Relaxed structures from a DFT study of interstitial Cu at the Ga core of the 90° Shockley partial in GaSb (F-43m)

They can include metastable forms and reference structures, such as a clean host or a free molecule. Learned potentials proposed many of the starting structures, and made any amorphous part.

The defect in the dipole's cell (CuGa288Sb288, charge +1), relaxed in r2SCAN:
577
Lattice="21.2393 -21.3152 0.0118 23.7565 21.3152 -0.032 0 0 17.3492" pbc="T T T"
Sb 22.113 -18.205 0.012
Ga 24.588 -17.305 0.007
Sb 24.485 -14.652 0.007
Sb 16.972 -14.635 0.011
Ga 19.482 -13.749 0.013
Ga 26.96 -13.743 0.011
Sb 11.88 -11.084 0.025
Sb 19.445 -11.087 0.009
Sb 26.924 -11.097 0.005
Ga 21.955 -10.207 0.006
Sb 29.426 -7.571 -0.005
Sb 21.988 -7.548 0.007
Ga 24.497 -6.661 0.003
Ga 31.916 -6.708 0.017
Ga 9.295 -6.618 0.011
Ga 16.991 -6.647 0
Sb 31.963 -4.057 0.016
Sb 9.193 -3.957 0.017
Sb 24.616 -3.999 0.002
Ga 4.112 -3.105 0.004
Ga 19.673 -3.107 -0.002
Ga 27.125 -3.099 -0.006
Sb 20.031 -0.461 -0.004
Ga 1.198 0.451 0.025
Sb 22.864 3.105 -0.004
Sb 38.345 3.066 0.006
Ga 25.387 4.013 -0.004
Ga 40.841 4.02 -0.01
Ga 18.017 4.062 -0.004
Sb 33.097 6.611 0.025
Sb 18.073 6.692 0.002
Sb 25.503 6.67 -0.002
Ga 35.626 7.533 -0.003
Ga 20.557 7.567 -0.004
Ga 28.024 7.551 0.002
Sb 20.574 10.212 0.001
Sb 28.061 10.214 -0.001
Ga 15.608 11.045 0.023
Ga 23.06 11.109 -0.008
Ga 30.578 11.1 0.011
Sb 23.016 13.763 -0.01
Sb 30.548 13.769 -0.005
Ga 18.049 14.573 -0.016
Ga 25.506 14.655 -0.013
Sb 25.381 17.31 -0.024
Ga 20.391 18.184 -0.018
Sb 3.732 -0.452 0.077
Ga 8.586 0.44 0.061
Ga 33.074 3.916 0.071
Sb 15.58 13.681 0.066
Ga 34.461 -3.264 0.19
Ga 14.986 0.685 0.317
Sb 34.98 -0.684 0.696
Ga 12.687 0.694 1.272
Sb 37.617 -0.658 1.918
Sb 13.253 -3.858 1.96
Sb 11.9 3.163 1.99
Sb 30.624 -11.108 2.143
Ga 13.185 -6.55 2.096
Ga 15.887 -3.046 2.136
Sb 31.105 -0.499 2.122
Ga 26.289 0.462 2.093
Ga 42.5 0.473 2.14
Ga 7.044 4.002 2.138
Ga 14.308 4.155 2.114
Ga 9.411 7.581 2.089
Sb 21.638 17.288 2.149
Ga 24.103 18.195 2.146
Sb 18.382 -18.191 2.178
Ga 20.871 -17.292 2.181
Sb 28.197 -14.663 2.164
Sb 20.749 -14.641 2.177
Ga 15.657 -13.793 2.18
Ga 23.242 -13.756 2.172
Sb 15.653 -11.104 2.172
Sb 23.201 -11.102 2.17
Ga 33.124 -10.296 2.158
Ga 18.178 -10.208 2.181
Ga 25.693 -10.212 2.171
Ga 10.62 -10.148 2.2
Sb 33.111 -7.67 2.165
Sb 25.718 -7.559 2.169
Sb 18.218 -7.535 2.186
Sb 10.639 -7.438 2.176
Ga 20.747 -6.659 2.178
Ga 28.21 -6.678 2.161
Sb 5.398 -3.98 2.184
Sb 20.874 -3.996 2.183
Sb 28.304 -4.021 2.163
Ga 37.997 -3.273 2.168
Ga 30.796 -3.158 2.187
Ga 23.402 -3.095 2.168
Ga 7.884 -3.027 2.192
Sb 16.443 -0.43 2.222
Sb 23.74 -0.445 2.151
Ga 5.008 0.465 2.229
Ga 18.937 0.454 2.197
Sb 4.583 3.107 2.168
Sb 19.163 3.108 2.17
Sb 26.643 3.109 2.152
Ga 36.931 3.864 2.168
Ga 21.659 4.005 2.169
Ga 29.212 3.972 2.161
Sb 29.299 6.648 2.163
Sb 36.883 6.575 2.157
Sb 21.768 6.659 2.166
Sb 14.359 6.761 2.164
Ga 31.842 7.513 2.207
Ga 16.854 7.564 2.171
Ga 24.266 7.563 2.166
Sb 16.855 10.194 2.187
Sb 24.302 10.221 2.166
Sb 31.868 10.213 2.18
Ga 19.33 11.088 2.17
Ga 26.805 11.114 2.165
Sb 19.285 13.733 2.169
Sb 26.776 13.774 2.162
Ga 21.757 14.636 2.16
Ga 29.281 14.677 2.164
Sb 23.76 20.853 2.158
Ga 35.584 -6.82 2.276
Sb 34.287 3.012 2.292
Sb 35.555 -4.189 2.376
Sb 7.583 -0.375 2.355
Ga 33.548 0.445 2.613
Sb 12.823 -0.326 3.823
Ga 12.267 -2.965 4.22
Sb 41.215 -0.465 4.245
Ga 29.875 0.449 4.242
Ga 38.643 0.453 4.201
Ga 10.683 4.097 4.175
Sb 10.653 6.724 4.242
Sb 22.119 -18.204 4.349
Ga 24.591 -17.301 4.349
Sb 24.478 -14.655 4.342
Sb 16.968 -14.65 4.343
Ga 19.48 -13.761 4.343
Ga 26.96 -13.78 4.333
Sb 19.448 -11.1 4.342
Sb 26.909 -11.134 4.334
Ga 29.388 -10.26 4.318
Ga 14.397 -10.159 4.33
Ga 21.957 -10.217 4.339
Sb 21.993 -7.559 4.339
Sb 29.381 -7.628 4.329
Sb 14.42 -7.463 4.303
Ga 31.879 -6.854 4.332
Ga 24.496 -6.663 4.335
Sb 31.879 -4.237 4.33
Sb 24.614 -4.006 4.331
Ga 19.636 -3.083 4.348
Ga 27.117 -3.109 4.327
Sb 27.389 -0.455 4.303
Ga 1.229 0.458 4.33
Sb 8.26 3.122 4.323
Sb 15.464 3.135 4.272
Sb 22.88 3.108 4.333
Sb 38.314 3.098 4.32
Ga 17.955 4.003 4.336
Ga 25.406 4.013 4.324
Ga 40.838 4.006 4.307
Sb 18.046 6.65 4.34
Sb 25.523 6.678 4.328
Ga 20.535 7.538 4.334
Ga 35.628 7.513 4.336
Ga 13.128 7.587 4.332
Ga 28.047 7.573 4.327
Sb 13.116 10.211 4.339
Sb 20.561 10.188 4.333
Sb 28.095 10.251 4.328
Ga 23.045 11.094 4.334
Ga 30.621 11.17 4.338
Sb 23.003 13.749 4.33
Sb 30.63 13.874 4.331
Ga 18.048 14.592 4.347
Ga 25.491 14.642 4.327
Sb 25.361 17.296 4.319
Ga 20.398 18.199 4.314
Sb 11.883 -11.098 4.355
Ga 16.967 -6.609 4.353
Ga 9.419 -6.467 4.367
Sb 39.207 -4.075 4.362
Sb 17.06 -3.935 4.362
Sb 9.306 -3.673 4.375
Ga 4.084 -3.117 4.351
Sb 3.736 -0.459 4.354
Sb 20.006 -0.438 4.422
Ga 15.316 0.476 4.417
Ga 22.557 0.457 4.358
Sb 30.437 3.066 4.358
Sb 33.092 6.599 4.406
Ga 15.616 11.025 4.365
Sb 15.598 13.652 4.407
Ga 34.287 -3.292 4.542
Cu 10.462 -1.294 4.497
Ga 33.057 3.901 4.467
Ga 8.75 0.506 4.653
Sb 33.801 -0.697 5.067
Ga 11.23 0.642 5.794
Sb 31.151 -0.673 6.261
Sb 37.659 -0.505 6.434
Ga 42.477 0.457 6.419
Sb 11.804 3.171 6.352
Ga 9.425 7.56 6.435
Sb 18.354 -18.203 6.513
Ga 20.851 -17.307 6.517
Sb 20.736 -14.651 6.516
Sb 28.195 -14.652 6.504
Ga 23.232 -13.768 6.513
Ga 15.704 -13.741 6.51
Sb 15.676 -11.07 6.495
Sb 23.19 -11.113 6.511
Sb 30.63 -11.117 6.482
Ga 33.115 -10.26 6.518
Ga 10.622 -10.157 6.52
Ga 18.199 -10.197 6.508
Ga 25.681 -10.229 6.5
Sb 25.699 -7.579 6.505
Sb 33.106 -7.634 6.528
Sb 10.642 -7.45 6.537
Sb 18.236 -7.535 6.504
Ga 20.76 -6.659 6.506
Ga 28.191 -6.716 6.499
Ga 13.186 -6.562 6.497
Sb 28.254 -4.072 6.502
Sb 5.364 -4.01 6.527
Sb 20.887 -4.001 6.502
Sb 13.246 -3.868 6.516
Ga 30.742 -3.275 6.478
Ga 37.955 -3.17 6.51
Ga 23.414 -3.101 6.502
Sb 23.763 -0.454 6.516
Ga 26.269 0.48 6.493
Sb 4.589 3.119 6.505
Sb 19.14 3.095 6.509
Sb 26.624 3.123 6.504
Ga 7.057 4.019 6.499
Ga 14.322 3.991 6.469
Ga 21.651 3.991 6.499
Ga 29.173 4.01 6.496
Ga 37.037 3.993 6.526
Sb 14.325 6.643 6.484
Sb 21.763 6.65 6.502
Sb 29.284 6.675 6.506
Sb 36.949 6.662 6.502
Ga 16.816 7.518 6.51
Ga 24.265 7.548 6.497
Ga 31.819 7.552 6.541
Sb 16.838 10.16 6.532
Sb 24.299 10.207 6.499
Sb 31.86 10.237 6.516
Ga 19.321 11.053 6.503
Ga 26.803 11.096 6.498
Sb 19.291 13.699 6.5
Sb 26.765 13.756 6.493
Ga 21.754 14.64 6.497
Ga 29.267 14.652 6.498
Sb 21.64 17.299 6.489
Ga 24.109 18.206 6.49
Sb 23.783 20.868 6.465
Ga 35.592 -6.808 6.58
Sb 35.561 -4.177 6.649
Ga 7.831 -3.043 6.554
Ga 15.843 -3.011 6.563
Sb 7.292 -0.428 6.645
Ga 4.819 0.463 6.564
Ga 18.712 0.454 6.59
Sb 34.519 3.065 6.636
Sb 16.111 -0.354 6.772
Ga 35.234 0.491 6.946
Sb 11.067 -0.431 8.266
Ga 30.142 0.451 8.543
Ga 29.411 -10.218 8.65
Sb 14.453 -7.516 8.647
Ga 11.699 -3.027 8.567
Sb 27.558 -0.458 8.594
Sb 41.375 -0.467 8.627
Ga 38.894 0.438 8.554
Sb 30.475 3.094 8.636
Ga 10.679 4.082 8.574
Sb 10.651 6.709 8.603
Ga 13.134 7.553 8.649
Sb 22.115 -18.206 8.685
Ga 24.591 -17.306 8.685
Sb 24.486 -14.653 8.68
Sb 16.972 -14.635 8.685
Ga 19.482 -13.749 8.687
Ga 26.96 -13.743 8.663
Sb 11.88 -11.086 8.695
Sb 19.445 -11.087 8.684
Sb 26.924 -11.097 8.666
Ga 14.408 -10.194 8.67
Ga 21.955 -10.207 8.68
Sb 29.426 -7.573 8.667
Sb 21.988 -7.548 8.682
Ga 24.496 -6.661 8.676
Ga 31.916 -6.708 8.689
Ga 9.293 -6.619 8.703
Ga 16.993 -6.65 8.679
Sb 31.963 -4.057 8.689
Sb 39.198 -4.103 8.654
Sb 9.191 -3.958 8.695
Sb 17.122 -3.989 8.679
Sb 24.616 -4 8.676
Ga 4.107 -3.1 8.71
Ga 19.672 -3.109 8.679
Ga 27.125 -3.099 8.667
Sb 20.033 -0.463 8.684
Ga 1.206 0.451 8.711
Ga 22.543 0.458 8.662
Sb 8.263 3.108 8.667
Sb 22.864 3.104 8.673
Sb 38.345 3.066 8.68
Sb 15.528 3.231 8.682
Ga 33.074 3.915 8.744
Ga 25.387 4.013 8.672
Ga 40.841 4.02 8.665
Ga 18.007 4.057 8.677
Sb 33.097 6.61 8.698
Sb 18.069 6.687 8.679
Sb 25.503 6.669 8.673
Ga 35.626 7.531 8.668
Ga 20.554 7.565 8.671
Ga 28.024 7.55 8.678
Sb 13.124 10.179 8.656
Sb 20.572 10.21 8.676
Sb 28.061 10.214 8.674
Ga 15.607 11.043 8.699
Ga 23.058 11.108 8.667
Ga 30.577 11.099 8.689
Sb 15.579 13.679 8.741
Sb 23.015 13.762 8.665
Sb 30.547 13.768 8.674
Ga 18.049 14.572 8.66
Ga 25.506 14.656 8.665
Sb 25.378 17.312 8.664
Ga 20.391 18.183 8.659
Sb 3.746 -0.446 8.779
Ga 8.585 0.441 8.759
Ga 34.461 -3.264 8.862
Ga 14.958 0.677 9.034
Sb 34.979 -0.684 9.368
Ga 12.676 0.664 10.046
Sb 37.615 -0.657 10.593
Sb 13.23 -3.867 10.682
Sb 11.885 3.152 10.702
Sb 28.188 -14.625 10.826
Ga 23.244 -13.756 10.847
Sb 15.652 -11.105 10.848
Sb 23.202 -11.102 10.844
Sb 30.627 -11.105 10.815
Ga 33.125 -10.291 10.832
Ga 25.694 -10.216 10.839
Sb 33.111 -7.666 10.838
Sb 25.719 -7.562 10.84
Ga 28.21 -6.679 10.833
Ga 13.173 -6.555 10.774
Sb 28.304 -4.022 10.835
Ga 37.995 -3.272 10.842
Ga 23.402 -3.098 10.844
Ga 15.864 -3.047 10.818
Sb 31.105 -0.499 10.796
Sb 23.743 -0.448 10.827
Ga 26.29 0.46 10.768
Ga 42.498 0.474 10.816
Sb 4.588 3.101 10.843
Sb 19.157 3.102 10.848
Sb 26.643 3.106 10.827
Ga 36.931 3.865 10.841
Ga 21.654 4.002 10.844
Ga 29.212 3.969 10.835
Ga 7.021 4.055 10.803
Ga 14.293 4.152 10.81
Sb 29.297 6.644 10.837
Sb 36.883 6.575 10.83
Sb 21.766 6.657 10.841
Sb 14.355 6.758 10.843
Ga 9.416 7.584 10.768
Ga 16.85 7.561 10.849
Ga 24.263 7.563 10.841
Sb 24.302 10.222 10.84
Ga 19.329 11.087 10.845
Ga 26.806 11.117 10.84
Sb 19.285 13.732 10.844
Sb 26.78 13.779 10.836
Ga 21.757 14.635 10.836
Ga 29.286 14.685 10.845
Sb 21.635 17.287 10.828
Ga 24.098 18.196 10.829
Sb 23.757 20.854 10.836
Sb 18.383 -18.189 10.853
Ga 20.874 -17.291 10.855
Sb 20.751 -14.64 10.851
Ga 15.656 -13.793 10.855
Ga 10.62 -10.161 10.87
Ga 18.178 -10.21 10.856
Sb 10.632 -7.463 10.86
Sb 18.218 -7.537 10.865
Ga 20.747 -6.661 10.854
Sb 5.441 -3.966 10.871
Sb 20.875 -3.998 10.862
Ga 30.797 -3.158 10.86
Ga 7.95 -3.022 10.911
Sb 16.426 -0.435 10.924
Ga 18.918 0.448 10.878
Ga 5.069 0.459 10.922
Ga 31.841 7.507 10.881
Sb 16.854 10.192 10.863
Sb 31.866 10.203 10.855
Ga 35.584 -6.818 10.95
Sb 34.287 3.012 10.966
Sb 35.554 -4.188 11.05
Sb 7.663 -0.36 11.09
Ga 33.548 0.445 11.286
Sb 12.681 -0.386 12.564
Ga 12.072 -2.978 12.902
Sb 41.211 -0.463 12.917
Ga 29.876 0.447 12.917
Ga 38.639 0.455 12.875
Sb 15.445 3.101 12.949
Ga 10.67 4.11 12.895
Sb 10.657 6.735 12.921
Sb 22.122 -18.202 13.024
Ga 24.597 -17.303 13.025
Sb 24.479 -14.656 13.016
Sb 16.968 -14.648 13.018
Ga 19.481 -13.761 13.018
Ga 26.956 -13.769 13.009
Sb 11.881 -11.104 13.03
Sb 19.449 -11.101 13.017
Sb 26.907 -11.125 13.008
Ga 29.388 -10.256 12.99
Ga 14.393 -10.159 13.006
Ga 21.958 -10.218 13.014
Sb 21.994 -7.56 13.014
Sb 29.381 -7.625 13.002
Sb 14.412 -7.465 12.981
Ga 31.88 -6.852 13.007
Ga 24.499 -6.668 13.01
Ga 16.96 -6.61 13.028
Ga 9.382 -6.497 13.035
Sb 31.879 -4.235 13.004
Sb 39.204 -4.074 13.037
Sb 24.617 -4.011 13.006
Sb 17.051 -3.938 13.039
Sb 9.405 -3.787 13.036
Ga 4.1 -3.115 13.026
Ga 19.628 -3.086 13.023
Ga 27.119 -3.111 13.002
Sb 3.745 -0.456 13.023
Sb 27.391 -0.457 12.978
Ga 1.236 0.461 13.001
Ga 22.554 0.454 13.032
Sb 22.878 3.104 13.006
Sb 30.437 3.064 13.032
Sb 38.314 3.101 12.994
Sb 8.206 3.225 12.998
Ga 17.931 3.986 13.008
Ga 25.403 4.008 12.998
Ga 40.838 4.008 12.982
Sb 18.039 6.638 13.015
Sb 25.518 6.672 13.002
Ga 20.528 7.533 13.008
Ga 35.628 7.511 13.011
Ga 13.129 7.601 13.009
Ga 28.04 7.564 13.001
Sb 13.118 10.221 13.014
Sb 20.559 10.184 13.007
Sb 28.086 10.237 13.002
Ga 15.618 11.031 13.04
Ga 23.044 11.093 13.009
Ga 30.608 11.147 13.012
Sb 23.005 13.749 13.005
Sb 30.615 13.836 13.004
Ga 18.049 14.594 13.022
Ga 25.493 14.643 13.001
Sb 25.373 17.298 12.993
Ga 20.393 18.201 12.989
Sb 20.005 -0.441 13.095
Ga 15.167 0.432 13.068
Ga 33.057 3.9 13.142
Sb 33.092 6.596 13.081
Sb 15.599 13.656 13.081
Ga 34.287 -3.29 13.216
Ga 8.783 0.658 13.359
Sb 33.801 -0.695 13.741
Ga 11.065 0.652 14.362
Sb 31.152 -0.673 14.937
Sb 11.824 3.138 15.037
Sb 37.659 -0.503 15.109
Ga 42.475 0.458 15.09
Ga 14.309 4.007 15.129
Ga 9.426 7.575 15.108
Sb 23.779 20.868 15.13
Sb 18.354 -18.202 15.187
Ga 20.852 -17.306 15.191
Sb 20.738 -14.651 15.191
Sb 28.188 -14.616 15.192
Ga 23.234 -13.768 15.187
Ga 15.703 -13.74 15.186
Sb 15.675 -11.069 15.17
Sb 23.191 -11.113 15.187
Sb 30.63 -11.105 15.157
Ga 33.116 -10.254 15.194
Ga 10.621 -10.166 15.198
Ga 18.198 -10.197 15.183
Ga 25.684 -10.232 15.181
Sb 25.701 -7.581 15.183
Sb 33.107 -7.629 15.204
Sb 10.632 -7.47 15.198
Sb 18.235 -7.535 15.177
Ga 20.76 -6.659 15.18
Ga 28.192 -6.717 15.175
Ga 13.168 -6.553 15.169
Sb 28.255 -4.073 15.178
Sb 5.414 -4.003 15.183
Sb 20.888 -4.002 15.173
Sb 13.215 -3.861 15.158
Ga 30.743 -3.275 15.154
Ga 37.953 -3.168 15.185
Ga 23.416 -3.104 15.175
Ga 7.907 -3.048 15.178
Ga 15.815 -3.008 15.229
Sb 23.765 -0.456 15.188
Ga 4.843 0.456 15.228
Ga 26.27 0.478 15.167
Sb 4.59 3.116 15.183
Sb 19.139 3.093 15.177
Sb 26.623 3.121 15.177
Ga 21.648 3.99 15.17
Ga 29.172 4.007 15.171
Ga 37.037 3.994 15.202
Ga 7.036 4.067 15.19
Sb 21.762 6.649 15.175
Sb 14.333 6.654 15.155
Sb 29.282 6.671 15.18
Sb 36.949 6.664 15.179
Ga 16.819 7.525 15.182
Ga 24.264 7.548 15.171
Ga 31.818 7.547 15.216
Sb 16.842 10.165 15.206
Sb 24.3 10.207 15.173
Sb 31.858 10.229 15.19
Ga 19.324 11.057 15.177
Ga 26.804 11.097 15.171
Sb 19.293 13.702 15.174
Sb 26.768 13.758 15.167
Ga 21.755 14.642 15.17
Ga 29.272 14.654 15.165
Sb 21.64 17.3 15.16
Ga 24.107 18.206 15.156
Ga 35.593 -6.804 15.254
Sb 35.561 -4.174 15.324
Sb 7.323 -0.433 15.277
Ga 18.698 0.453 15.253
Sb 34.519 3.065 15.312
Sb 16.097 -0.351 15.405
Ga 35.233 0.491 15.622
Sb 11.058 -0.408 16.875
Ga 11.689 -2.997 17.213
Ga 38.895 0.438 17.229
Ga 30.142 0.452 17.219
Ga 10.685 4.097 17.213
Ga 14.407 -10.191 17.344
Ga 29.411 -10.216 17.327
Sb 14.451 -7.512 17.312
Sb 39.199 -4.102 17.328
Sb 17.122 -3.985 17.336
Sb 27.558 -0.458 17.27
Sb 41.377 -0.466 17.3
Ga 22.543 0.458 17.331
Sb 8.272 3.109 17.324
Sb 30.475 3.095 17.311
Sb 15.539 3.243 17.335
Sb 10.649 6.718 17.274
Ga 13.134 7.556 17.318
Sb 13.125 10.181 17.33
